Calculated properties

Be2Zn2TeS3 (Pm) by DFT (r2SCAN) → average electron effective mass 0.33 m_e
Pt2 S6 Se1 Te1 Ti2 (Cm, No. 8) by MS1 → average electron effective mass 0.58 m_e
Be1 Ge1 Mg1 Te4 (I-4, No. 82) by DFT (PBEsol) → average electron effective mass 0.28 m_e
Br2 I1 K1 (R-3m, No. 166) by MS1 → average electron effective mass 1.00 m_e
Cd1 Mg2 O6 Te1 (R3, No. 146) by hybrid DFT (HSE06) → average electron effective mass 0.35 m_e
Al1 In2 N5 Sc2 (R-3m, No. 166) by DFT (PBEsol) → average electron effective mass 0.43 m_e
Al1 In1 S2 (Cc, No. 9) by DFT (PBEsol) → average electron effective mass 0.31 m_e
Rb2 S4 Sc1 Y1 (P2/m, No. 10) by mBEEF (remark: doubtful) → average electron effective mass 0.79 m_e
Ga4 Mg1 O8 Zn1 (R3m, No. 160) by DFT (PBEsol) → average electron effective mass 0.24 m_e
Be1 Cl5 Cs1 Mg1 (P1, No. 1) by hybrid DFT (HSE06) → average electron effective mass 0.45 m_e
O6 Sc1 Sn2 Ta1 (Amm2, No. 38) by DFT (PBEsol) → average electron effective mass 0.37 m_e
Cs1 H2 Rb1 S2 (Pm, No. 6) by DFT (r2SCAN) → average electron effective mass 0.41 m_e
Ba2 Mo1 O8 W1 (I-4, No. 82) by mBJ (remark: doubtful) → average electron effective mass 5.41 m_e
Lu1 O8 Si2 Ta1 (I-4, No. 82) by r2SCAN+rVV10 (remark: doubtful) → average electron effective mass 5.42 m_e
CsCdTlCl6 (P312) by rev-vdW-DF2 → average electron effective mass 0.94 m_e
Mg1 N4 Sc2 Zr1 (I-42m, No. 121) by DFT (r2SCAN) → average electron effective mass 1.53 m_e